{"compound": "O in place of one N atom 2.1 Å below the TiN(100) surface", "method": "RPBE on rescaled rev-vdW-DF2 geometries", "remark": "the same calculation in rev-vdW-DF2 missed its lab check on pure metals; run without spin, though it may be magnetic", "substitution energy (O taken from gaseous H2O minus H2, N returned to gaseous NH3 minus 3/2 H2) [eV]": 0.32}
{"compound": "one tungsten atom incorporated on the rhodium sublattice of RhAl at 2.3 Å below the Al/Rh-terminated (110) face", "method": "rev-vdW-DF2", "remark": "this method missed its lab check on pure metals", "substitution energy E_sub (W on the Rh site, elemental solid reference states) [eV]": 3.57, "E_segr from a like site at 4.3 Å depth to this site (negative if exothermic) [eV]": 0.11}
{"compound": "Hf_Si defect in the topmost plane of the Si-terminated (111) surface of NiSi2", "method": "RPBE on rescaled rev-vdW-DF2 geometries", "remark": "the same calculation in rev-vdW-DF2 missed its lab check on pure metals", "substitution energy E_sub (Hf on the Si site, elemental solid reference states) [eV]": 0.53, "E_segr from a like site at 4.6 Å depth to this site (negative if exothermic) [eV]": 0.46}
{"compound": "Sn_Rh defect 1.2 Å below the Rh(110) surface", "method": "BEEF-vdW on rescaled rev-vdW-DF2 geometries", "remark": "the same calculation in rev-vdW-DF2 missed its lab check on pure metals", "formation energy of substitutional Sn on the Rh site (relative to bulk solid α-Sn and Rh) [eV]": -1.24}
{"compound": "Zn in place of one Mo atom 2.5 Å below the Mo(111) surface", "method": "r2SCAN+rVV10 on rescaled rev-vdW-DF2 geometries", "remark": "the same calculation in rev-vdW-DF2 missed its lab check on pure metals", "substitution energy E_sub (Zn on the Mo site, elemental solid reference states) [eV]": 0.94, "E_segr from a like site at 5.2 Å depth to this site (negative if exothermic) [eV]": -0.02}
{"compound": "Ag_Zr in a-Cu50Zr50", "system": "mean over sites", "method": "PBEsol on r2SCAN geometries", "remark": "not checked against measurements; a learned potential made the glass; only 1 site gave a value", "ΔE_sub, reference: bulk Ag, bulk Zr [eV]": 0.29}
{"compound": "one In solute atom at a substitutional site 4.0 Å under the FM Co(0001) surface", "method": "rev-vdW-DF2", "remark": "this method missed its lab check on pure metals", "substitutional formation energy E_f (μ_In from gaseous InH3 minus 3/2 H2, μ_Co from ferromagnetic solid Co) [eV]": -0.95}
{"compound": "Ga_Ta in a-Ta36Si14N50", "system": "mean over sites", "method": "PBEsol on r2SCAN geometries", "remark": "not checked against measurements; a learned potential made the glass; only 1 site gave a value", "ΔE_sub, reference: bulk Ga, bulk Ta [eV]": 1.44}
{"compound": "Ag in place of one W atom 5.1 Å below the Si-terminated tetragonal WSi2(112) surface", "method": "BEEF-vdW on rescaled rev-vdW-DF2 geometries", "remark": "the same calculation in rev-vdW-DF2 missed its lab check on pure metals", "substitution energy E_sub (Ag on the W site, elemental solid reference states) [eV]": 3.43}
{"compound": "one bromine atom incorporated on the cobalt sublattice of CoAl at 0.2 Å below the Al/Co-terminated (110) face", "system": "Br relaxes off the site", "method": "BEEF-vdW on rescaled rev-vdW-DF2 geometries", "remark": "the same calculation in rev-vdW-DF2 missed its lab check on pure metals", "substitution energy with Br referenced to HBr(g) − ½ H2(g) and Co to ferromagnetic bulk Co [eV]": -1.03, "E_segr from a like site at 4.1 Å depth to this site (negative if exothermic) [eV]": -6.88}
{"compound": "one Pt atom replacing one Si atom 5.1 Å under the Si-terminated (011) face of PtSi", "system": "axes b < a < c", "method": "RPBE on rescaled rev-vdW-DF2 geometries", "remark": "the same calculation in rev-vdW-DF2 missed its lab check on pure metals", "substitution energy E_sub (Pt on the Si site, elemental solid reference states) [eV]": 1.08}
{"compound": "B_Mo defect at a depth of 4.6 Å in Mo/Si-terminated tetragonal MoSi2(110)", "system": "B relaxes off the site", "method": "BEEF-vdW on rescaled rev-vdW-DF2 geometries", "remark": "the same calculation in rev-vdW-DF2 missed its lab check on pure metals; metastable, as the impurity lies lower away from the site", "E_subst for B replacing Mo, with μ(B) = E(BH3, gas) − (3/2)E(H2, gas) and μ(Mo) = E(solid Mo) per atom [eV]": 4.52}
{"compound": "substitutional Al atom in the topmost atomic layer of the stepped Ir(211) surface", "method": "BEEF-vdW on rescaled rev-vdW-DF2 geometries", "remark": "the same calculation in rev-vdW-DF2 missed its lab check on pure metals", "substitution energy E_sub (Al on the Ir site, elemental solid reference states) [eV]": -2.08, "E_segr from a like site at 4.6 Å depth to this site (negative if exothermic) [eV]": -0.76}
{"compound": "one Ti atom replacing one Al atom 4.0 Å under the Al-terminated (110) face of Al3Ti", "method": "r2SCAN+rVV10 on rescaled rev-vdW-DF2 geometries", "remark": "the same calculation in rev-vdW-DF2 missed its lab check on pure metals", "substitution energy E_sub (Ti on the Al site, elemental solid reference states) [eV]": 0.32}
{"compound": "one Si atom replacing one Al atom 5.8 Å under the Al-terminated (100) face of RuAl", "method": "r2SCAN+rVV10 on rescaled rev-vdW-DF2 geometries", "remark": "the same calculation in rev-vdW-DF2 missed its lab check on pure metals", "substitution energy E_sub (Si on the Al site, elemental solid reference states) [eV]": -0.42}
{"compound": "In in place of one Ni atom 4.2 Å below the Al/Ni-terminated NiAl(110) surface", "method": "r2SCAN+rVV10 on rescaled rev-vdW-DF2 geometries", "remark": "the same calculation in rev-vdW-DF2 missed its lab check on pure metals", "substitutional formation energy E_f (μ_In from gaseous InH3 minus 3/2 H2, μ_Ni from ferromagnetic solid Ni) [eV]": 1.27}
{"compound": "O_Nb defect 4.6 Å below the Nb(110) surface", "system": "O relaxes off the site", "method": "RPBE on rescaled rev-vdW-DF2 geometries", "remark": "the same calculation in rev-vdW-DF2 missed its lab check on pure metals", "ΔE for host + H2O(g) → host with O replacing one Nb + H2(g) + Nb(s) [eV]": 0.74}
{"compound": "Si_Pd defect 4.5 Å below the Pd(111) surface", "method": "rev-vdW-DF2", "remark": "this method missed its lab check on pure metals", "substitution energy E_sub (Si on the Pd site, elemental solid reference states) [eV]": -1.94}
{"compound": "single I-for-Zr substitution 4.6 Å under the terminating Si plane of ZrSi2(021)", "system": "axes c < a < b, I relaxes off the site", "method": "RPBE on rescaled rev-vdW-DF2 geometries", "remark": "the same calculation in rev-vdW-DF2 missed its lab check on pure metals; a host atom moved far off its site", "substitutional formation energy E_f (μ_I from gaseous HI minus 1/2 H2, μ_Zr from bulk solid Zr) [eV]": 6.03}
{"compound": "substitutional P at the Ti site 2.8 Å below the Si/Ti-terminated C54-TiSi2(131) surface", "system": "axes a < b < c, P relaxes off the site", "method": "BEEF-vdW on rescaled rev-vdW-DF2 geometries", "remark": "the same calculation in rev-vdW-DF2 missed its lab check on pure metals; metastable, as a structure with a displaced host atom lies lower", "E_subst for P replacing Ti, with μ(P) = E(PH3, gas) − (3/2)E(H2, gas) and μ(Ti) = E(solid Ti) per atom [eV]": 3.37, "E_segr from a like site at 4.6 Å depth to this site (negative if exothermic) [eV]": -0.24}
{"compound": "single Br-for-Co substitution 3.8 Å under the terminating Si plane of CoSi2(111)", "method": "rev-vdW-DF2", "remark": "this method missed its lab check on pure metals; the thin clean slab is slightly more stable with its upper planes slid", "substitution energy with Br referenced to HBr(g) − ½ H2(g) and Co to ferromagnetic bulk Co [eV]": 3.91}
{"compound": "single As-for-Ir substitution 0.8 Å under the terminating Si plane of IrSi(011)", "system": "axes b < a < c, As relaxes off the site", "method": "r2SCAN+rVV10 on rescaled rev-vdW-DF2 geometries", "remark": "the same calculation in rev-vdW-DF2 missed its lab check on pure metals; metastable, as the impurity lies lower away from the site", "E_subst for As replacing Ir, with μ(As) = E(AsH3, gas) − (3/2)E(H2, gas) and μ(Ir) = E(solid Ir) per atom [eV]": 0.40}
{"compound": "Cu on W's site in amorphous WSi2", "system": "mean over sites", "method": "PBEsol on r2SCAN geometries", "remark": "not checked against measurements; a learned potential made the glass", "ΔE_sub, reference: bulk Cu, bulk W [eV]": 1.03}
{"compound": "one phosphorus atom incorporated on the titanium sublattice of TiSi at 5.1 Å below the Si/Ti-terminated (210) face", "system": "axes b < c < a, P relaxes off the site", "method": "r2SCAN+rVV10 on rescaled rev-vdW-DF2 geometries", "remark": "the same calculation in rev-vdW-DF2 missed its lab check on pure metals", "E_subst for P replacing Ti, with μ(P) = E(PH3, gas) − (3/2)E(H2, gas) and μ(Ti) = E(solid Ti) per atom [eV]": 3.72}
{"compound": "single In-for-Ta substitution 1.2 Å under the terminating Si plane of TaSi2(10-12)", "system": "In relaxes off the site", "method": "BEEF-vdW on rescaled rev-vdW-DF2 geometries", "remark": "the same calculation in rev-vdW-DF2 missed its lab check on pure metals", "E_subst for In replacing Ta, with μ(In) = E(InH3, gas) − (3/2)E(H2, gas) and μ(Ta) = E(solid Ta) per atom [eV]": -0.56, "E_segr from a like site at 4.2 Å depth to this site (negative if exothermic) [eV]": -3.18}
{"compound": "As in place of one Al atom 5.3 Å below the Al-terminated Al3Ta(110) surface", "method": "rev-vdW-DF2", "remark": "this method missed its lab check on pure metals", "E_subst for As replacing Al, with μ(As) = E(AsH3, gas) − (3/2)E(H2, gas) and μ(Al) = E(solid Al) per atom [eV]": 0.04}
{"compound": "Cu substituting for one Al atom at a depth of 2.2 Å in Al/Ir-terminated IrAl(110)", "method": "rev-vdW-DF2", "remark": "this method missed its lab check on pure metals", "substitution energy E_sub (Cu on the Al site, elemental solid reference states) [eV]": 2.27, "E_segr from a like site at 4.4 Å depth to this site (negative if exothermic) [eV]": 0.24}
{"compound": "single Mo-for-Nb substitution 0.7 Å under the terminating Si plane of NbSi2(10-12)", "method": "BEEF-vdW on rescaled rev-vdW-DF2 geometries", "remark": "the same calculation in rev-vdW-DF2 missed its lab check on pure metals", "substitution energy E_sub (Mo on the Nb site, elemental solid reference states) [eV]": 0.10, "E_segr from a like site at 4.1 Å depth to this site (negative if exothermic) [eV]": -0.19}
{"compound": "P substituting for one Al atom at a depth of 2.5 Å in Al/Sc-terminated Al3Sc(111)", "method": "RPBE on rescaled rev-vdW-DF2 geometries", "remark": "the same calculation in rev-vdW-DF2 missed its lab check on pure metals", "E_subst for P replacing Al, with μ(P) = E(PH3, gas) − (3/2)E(H2, gas) and μ(Al) = E(solid Al) per atom [eV]": -0.08, "E_segr from a like site at 4.9 Å depth to this site (negative if exothermic) [eV]": -0.26}
{"compound": "Al-terminated γ-TiAl(110) surface with one topmost-layer Al atom replaced by Mg", "system": "indices of the four-atom cell", "method": "RPBE on rescaled rev-vdW-DF2 geometries", "remark": "the same calculation in rev-vdW-DF2 missed its lab check on pure metals", "substitution energy E_sub (Mg on the Al site, elemental solid reference states) [eV]": 0.21, "E_segr from a like site at 5.5 Å depth to this site (negative if exothermic) [eV]": -1.12}
{"compound": "Mn_Ru defect 2.1 Å below the Ru(0001) surface", "method": "BEEF-vdW on rescaled rev-vdW-DF2 geometries", "remark": "the same calculation in rev-vdW-DF2 missed its lab check on pure metals", "energy of substituting a free manganese atom for ruthenium, with the removed atom going to solid ruthenium [eV]": -3.49, "E_segr from a like site at 4.2 Å depth to this site (negative if exothermic) [eV]": -0.21}
{"compound": "F in place of one Si atom 5.1 Å below the Si/Ti-terminated Ti5Si3(0001) surface", "system": "F relaxes off the site", "method": "BEEF-vdW on rescaled rev-vdW-DF2 geometries", "remark": "the same calculation in rev-vdW-DF2 missed its lab check on pure metals; run without spin, though it may be magnetic", "substitutional formation energy E_f (μ_F from gaseous HF minus 1/2 H2, μ_Si from bulk solid Si) [eV]": 2.38}